First-principles data

Compound; Symmetry; Case; Functional; Result
Al2 As1 Ga3 Sb4; Cm, No. 8; biaxial ε∥ = -2%, (001) plane; PBEsol; mean atomic volume 26.9 Å³ per atom
Na3Sb; Pmm2; +2.4% uniaxial strain along [010], other dimensions held; r2SCAN; "nearest-neighbor distance averaged over all atoms 3.284 Å; shortest Na nearest-neighbour distance 3.230 Å; longest Na bond length in the first coordination shell 3.753 Å"
La1 Li1 Se8 W2; I4̄, No. 82; -; PET-MAD-S 1.6 (machine-learned potential); lowest zone-center optical phonon frequency (negative if imaginary) -63.59 cm-1
Sr2PdZnSi6; Cm; at 10 GPa; PBE; density of electronic states g(E) within roughly 0.2 eV on either side of the Fermi level 0.223 states/eV per atom